{"formula": "Sr₂ScNbO₆", "sg": "Amm2, #38", "xc": "PBEsol", "CBM effective mass [m_e]": 1.20}
{"formula": "Sc₂YInO₆", "sg": "R3, #146", "case": "+1.5% equibiaxial strain in (0001), other strain components zero", "xc": "LDA", "remark": "doubtful", "directionally averaged hole effective mass (harmonic mean) [m_e]": 2.629}
{"formula": "SrAl₂TiO₆", "sg": "R32, #155", "xc": "r2SCAN", "V/N [Å3/atom]": 10}
{"formula": "zinc blende SiGe", "xc": "HSEsol", "calculated E_gap [eV]": 1.1, "measured": "Si0.5Ge0.5 (alloy, amorphous): optical gap 1.45 eV (film, hydrogenated a-Si,Ge:H, about 50 at.% Ge, glow discharge, Tauc plot)"}